compound & system & functional & ΔE$_{sub}$ [eV] \\
\hline
beta-AlNi & Mg replacing Ni ($\mathrm{Mg_{Ni}}$), 1 in every 16 substituted & MACE-MPA-0 (machine-learned potential) & 2.23 \\